DFT results

cinnabar-type HgSe / GW (G₀W₀@PBE) / calculated Eg^dir: 1.447 eV; vs lab value: HgSe (F-43m): band gap 0.0 eV (zero-gap material)
In6S7 (space group P21/m, No. 11), (010) plane strained biaxially by -2.25% / r2SCAN meta-GGA / maximum first-shell In–neighbour separation r_max: 3.050 Å / out-of-plane strain ε⊥ for the (010) orientation: 1.554 %